TiCuAl2 (P4/mmm)
functional: r2SCAN meta-GGA
density of states within about 0.2 eV of the Fermi energy: 0.438 states/eV per atom
⟨v_F⟩: 4.874 10⁵ m/s

AuZn (P4/nmm)
functional: HSE06 hybrid DFT
density of states within about 0.4 eV of the Fermi energy: 0.269 states/eV per atom

RuAl2 (Fddd), uniaxial strain ε = +0.75% along [010]
functional: HISS
calculated smallest valence-to-conduction band gap at the same k-point: 1.899 eV
ΔE vs. the undeformed cell: 0.795 meV/atom
σ (uniaxial, tension positive): 2.508 GPa

CaLa2Ga3 (P4/mmm), uniaxial strain ε = +1.2% along [001]
functional: r2SCAN meta-GGA
unit-cell edge length a: 3.693 Å
lattice parameter c: 11.47 Å
crystal density: 5.594 g/cm^3
mean nearest-neighbour distance: 3.216 Å
shortest Ca–neighbor distance in the first coordination shell: 3.152 Å
distance from calcium to the furthest atom in its first coordination sphere: 3.152 Å

In2AlP2As (I-4m2), under biaxial strain of +0.8% in the (001) plane
functional: r2SCAN meta-GGA
remark: without LO-TO splitting
ω_max(Γ): 394 cm-1

Cr2Co (Fd-3m), under biaxial strain of -1.5% in the (111) plane
functional: HSE06 hybrid DFT
ΔE vs. the undeformed cell: 8.408 meV/atom
mean biaxial stress (tension positive): -8.090 GPa

Ti2Mg (I4/mmm)
functional: DFT (PBEsol)
calculated band-gap energy: 0.0 eV

hexagonal Mg3BN3, under biaxial strain of +1.5% in the (0001) plane
functional: HSE06 hybrid DFT
softest optical mode frequency at q = 0 (negative if unstable): 54.48 cm-1